CuS<sub>3</sub>I in P1
functional: r2SCAN+rVV10
formation energy: -0.05 eV/atom

AcV<sub>3</sub>B<sub>4</sub>O<sub>12</sub> in R3
functional: r2SCAN+U
energy above hull: 28 meV/atom
density: 4.86 g/cm³
formation energy with spin-orbit coupling: -2.813 eV/atom

AlBa<sub>2</sub>Ge<sub>3</sub> in Fmmm
functional: r2SCAN
nearest neighbours (Al–Ge): 2.48 Å
nearest neighbours (Ba–Ge): 3.52 Å

W<sub>2</sub>Tl<sub>3</sub>Cl<sub>9</sub> in P6<sub>3</sub>/mmc
functional: HSE06
computed band gap: 2.79 eV

IrNiMoV in Pmmm
functional: r2SCAN
plasma frequency: 5.77 eV
rms Fermi velocity: 5.34 ×10⁵ m/s
resistivity times mean free path: 8.57 ×10⁻¹⁶ Ω m²
lowest plasma frequency: 5.48 eV
highest plasma frequency: 5.98 eV
resistivity times mean free path along best axis: 7.72 ×10⁻¹⁶ Ω m²

Sr2Pt4CuGe3 in P-4m2
functional: r2SCAN
formation energy: -0.78 eV/atom

Pt<sub>3</sub>Rh<sub>2</sub>La in Cmmm
functional: r2SCAN
nearest neighbours (Rh–Pt): 2.66 Å
nearest neighbours (La–Pt): 3.10 Å

InRuLa in Pnma
functional: r2SCAN
mean Bader basin volume (La): 22.3 Å³
mean Bader basin volume (Ru): 24.3 Å³
mean Bader basin volume (In): 22.2 Å³

Pd2AuSn4 in C2/m
functional: r2SCAN
electrons per atom (filled shells, Pd 4d): 9.3
band centre from the Fermi level (filled shells, Pd 4d): -3.54 eV
electrons per atom (filled shells, Au 5d): 9.6
band centre from the Fermi level (filled shells, Au 5d): -5.32 eV
electrons per atom (filled shells, Sn 5s): 1.6
band centre from the Fermi level (filled shells, Sn 5s): -7.22 eV

HgClO<sub>4</sub>H in Pbcm
functional: r2SCAN+rVV10
quadrupole coupling size (Cl): 56.9 MHz
highest NQR line (Cl): 28.5 MHz

HfNBr (hafnium nitride bromide) in Pmmn
functional: r2SCAN+rVV10
electrons per atom (filled shells, Hf 5d): 2.0
band centre from the valence band top (filled shells, Hf 5d): -3.40 eV
electrons per atom (filled shells, N 2p): 4.2
band centre from the valence band top (filled shells, N 2p): -2.83 eV
electrons per atom (filled shells, Br 4p): 5.3
band centre from the valence band top (filled shells, Br 4p): -2.57 eV

D03 CoFe<sub>3</sub>
functional: r2SCAN
mean Bader basin volume (Fe): 11.3 Å³
mean Bader basin volume (Co): 11.9 Å³

Au<sub>2</sub>Rh<sub>2</sub>V in I4/mmm
functional: r2SCAN
net magnetic moment: 0.18 μB/atom

PdNi<sub>2</sub>F<sub>6</sub> in P-31m
functional: r2SCAN+U
mean Bader basin volume (Ni): 8.7 Å³
mean Bader basin volume (Pd): 14.9 Å³
mean Bader basin volume (F): 12.6 Å³

Co<sub>5</sub>As<sub>2</sub> in P6<sub>3</sub>cm
functional: r2SCAN
electrons per atom (filled shells, Co 3d): 7.9
band centre from the Fermi level (filled shells, Co 3d): -2.05 eV
electrons per atom (filled shells, As 4s): 1.6
band centre from the Fermi level (filled shells, As 4s): -12.86 eV
electrons per atom (filled shells, As 4p): 3.8
band centre from the Fermi level (filled shells, As 4p): -5.53 eV

AuPdZrHf in P4mm
functional: r2SCAN
absorption of a small sphere in water (400 to 700 nm): 13 μm²/μm³
absorption of a small sphere in water (700 to 1350 nm): 5.6 μm²/μm³

AgPtO2 in C2/m
functional: r2SCAN
electrons per atom (filled shells, Ag 4d): 9.7
band centre from the valence band top (filled shells, Ag 4d): -3.77 eV
electrons per atom (filled shells, Pt 5d): 8.0
band centre from the valence band top (filled shells, Pt 5d): -3.89 eV
electrons per atom (filled shells, O 2p): 4.9
band centre from the valence band top (filled shells, O 2p): -5.04 eV

HgCs<sub>2</sub>Cl<sub>2</sub>F<sub>2</sub> in I4/mmm
functional: r2SCAN+rVV10 shifted to the HSE06 gap
refractive index at long wavelengths: 1.70
electronic permittivity: 2.90
refractive index at 589 nm: 1.73
birefringence at long wavelengths: 0.105
birefringence at 589 nm: 0.115
Abbe number: 36

Rh<sub>2</sub>Ca<sub>3</sub>H in C2/c
functional: r2SCAN
resistivity times mean free path along worst axis: 77.8 ×10⁻¹⁶ Ω m²

Ga<sub>2</sub>Au<sub>4</sub>Cu in R-3m
functional: r2SCAN
volume: 16.8 Å³/atom

CaAg<sub>2</sub>Cs<sub>2</sub>Br<sub>6</sub> in C2/m
functional: r2SCAN+rVV10
hole mass (along b): 0.72 m_e
hole mass (at 18° from a): 1.3 m_e
hole mass (at 18° from the normal to the ab plane): 7.5 m_e

SnPb<sub>4</sub>TeS<sub>4</sub> in R3m
functional: r2SCAN+rVV10
electrons per atom (filled shells, Pb 6s): 1.9
band centre from the valence band top (filled shells, Pb 6s): -7.70 eV
electrons per atom (filled shells, Pb 6p): 1.6
electrons per atom (filled shells, Sn 5s): 1.9
band centre from the valence band top (filled shells, Sn 5s): -5.81 eV
electrons per atom (filled shells, Sn 5p): 1.8

GaPtCoTi in F-43m
functional: r2SCAN
electrons per atom (filled shells, Ga 4s): 1.2
band centre from the Fermi level (filled shells, Ga 4s): -7.95 eV
electrons per atom (filled shells, Ga 4p): 2.7
band centre from the Fermi level (filled shells, Ga 4p): -4.12 eV

Sn<sub>2</sub>TiSe<sub>6</sub> in C2/m
functional: r2SCAN+rVV10
electrons per atom (filled shells, Ti 3d): 2.5
band centre from the valence band top (filled shells, Ti 3d): -2.47 eV
electrons per atom (filled shells, Sn 5s): 1.2
band centre from the valence band top (filled shells, Sn 5s): -7.87 eV
electrons per atom (filled shells, Sn 5p): 2.1
electrons per atom (filled shells, Se 4p): 4.5

RhNiTa<sub>4</sub> in I422
functional: r2SCAN
colour CIELAB (L*): 81
colour CIELAB (a*): 1
colour CIELAB (b*): 3
colour CIELAB (C*): 3

Ta5W6Mo in Immm
functional: r2SCAN
states at Fermi level with spin-orbit coupling: 0.53 per eV per atom

SnMn<sub>2</sub>F<sub>6</sub> in C2/m
functional: r2SCAN+U
electrons per atom (filled shells, Mn 3d): 5.1
band centre from the valence band top (filled shells, Mn 3d): -1.94 eV
electrons per atom (filled shells, Sn 5s): 1.9
band centre from the valence band top (filled shells, Sn 5s): -3.68 eV
electrons per atom (filled shells, Sn 5p): 0.7
band centre from the valence band top (filled shells, Sn 5p): -4.95 eV

ReLi<sub>2</sub>NaRb<sub>2</sub>O<sub>6</sub> in C2/m
functional: r2SCAN
nearest neighbours (Re–O): 1.89 Å
nearest neighbours (Li–O): 1.94 Å
nearest neighbours (Na–O): 2.38 Å
nearest neighbours (Rb–O): 2.76 Å

RhV<sub>2</sub>C in R-3m
functional: r2SCAN
reflectance (450 nm): 60 %
reflectance (550 nm): 61 %
reflectance (633 nm): 64 %
reflectance (650 nm): 65 %

Ba4AgAu3 in Pmm2
functional: r2SCAN
elastic constant (C44): 15.8 GPa
elastic constant (C55): 13.0 GPa
elastic constant (C66): 16.2 GPa

antiperovskite PtMn<sub>3</sub>N
functional: r2SCAN
bulk modulus: 140 GPa

Sn<sub>2</sub>Al<sub>3</sub>IrY<sub>3</sub> in P-62m
functional: r2SCAN
computed band gap: 0.00 eV